{"formula": "cubic Ga3AlP4", "sg": "P-43m, #215", "case": "Ar_i defect, ordered phase of the alloy", "xc": "DD-RSH-CAM", "remark": "the carriers may be the host's own; a lower state may be missing; this method missed its lab check", "(0/2+) thermodynamic transition level above the valence band edge [eV]": 0.69, "(0/2+) thermodynamic transition level below the conduction band edge [eV]": 1.69}